DFT results

Sc2VAsO8 (I-4) (-1% uniaxial strain along [001]) was studied in DSH, where its calculated min. direct gap equals 5.426 eV.
Within HSE06+D3(BJ), C6Al2Cl10N2S4 (P-1) is found to have a calculated min. direct gap of 1.473 eV.